Calculated properties

HISS gives an O vacancy with added 2 F near the interface of monoclinic HfO2(001) on amorphous SiO2 (0.7 Å into the monoclinic HfO2 from interface 1) (remark: one site in one model; includes a wider rearrangement of the stack; involves a charge at which the stack's own anions bond to each other; the same calculation in HSE06 missed its lab check) a (+2/0) charge transition level above the VBM of monoclinic HfO2 of 1.72 eV.